Calculated properties

- AlH₃(N(CH₃)₃) on IrAl(110) (Al/Ir termination) pre-covered by 2.9 PF₃ per nm², 1.02 nm² cell: rev-vdW-DF2 (remark: a bond is so stretched that an adsorbate may be little more than its pieces; it may split as it lands) shortest bond from adsorbate Al to surface Ir 2.48 Å, shortest bond from adsorbate Al to surface Al 2.67 Å, shortest bond from adsorbate H to surface Ir 1.64 Å, Al-N bond length within the adsorbate 2.02 Å, longest C-N bond length within the adsorbate 1.49 Å, longest Al-H bond length within the adsorbate 1.96 Å